Calculated properties

formula, case, theory, remark, "direct multiphonon hole capture cross-section at 300 K, charge state -2 [cm²]"
monoclinic HfO2, "interstitial hydrogen atom adjacent to substitutional aluminum on the hafnium site, total magnetization (μB): 1 for q = -1, 0 for q = -2, metastable minimum for q = -1", HISS + one-dimensional multiphonon theory with HSE06 coupling, "one charge is never the lowest (negative U); it has rearranged away from the named sites; one vibration describes it poorly; the host also self-traps holes; other routes probably dominate; near or past the s-wave limit, so it only shows fast capture; depends on where the coupling is taken; such values missed their lab check badly, and real capture can be far faster", 1.7e-18